First-principles data

Within transition-state theory on optB88-vdW//r2SCAN+rVV10 (no better than guessing on published processes), the initial uptake of tricarbonyl(trimethylenemethane)ruthenium after the inhibitor thiophene (100 Pa; a layer with a one-molecule gap in each cell wherever it stays) on clean (100) face of TiN versus amorphous Si$_{3}$N$_{4}$ carrying 4.3 NH$_{2}$ and 4.3 NH groups per square nanometer (10 Pa precursor partial pressure) (remark: r2SCAN+rVV10 missed its lab check on sticking probabilities; first steps on ideal surfaces, not a film's selectivity; one patch of a glass that a learned potential made; the limits are for a further step that takes 1 s or no time; the slab has a lower form; this approach missed its lab check on selectivity) is found to have a lower end of the estimated range of log10 of the TiN(100) versus Si$_{3}$N$_{4}$ uptake-rate ratio at 150 °C of 5.0, a lower end of the estimated range of log10 of the TiN(100) versus Si$_{3}$N$_{4}$ uptake-rate ratio at 250 °C of 1.6, a lower end of the estimated range of log10 of the TiN(100) versus Si$_{3}$N$_{4}$ uptake-rate ratio at 350 °C of -0.8, an upper end of the estimated range of log10 of the TiN(100)-to-Si$_{3}$N$_{4}$ uptake rate ratio at 150 °C of 11.7, an upper end of the estimated range of log10 of the TiN(100)-to-Si$_{3}$N$_{4}$ uptake rate ratio at 250 °C of 11.2 and an upper end of the estimated range of log10 of the TiN(100)-to-Si$_{3}$N$_{4}$ uptake rate ratio at 350 °C of 9.0.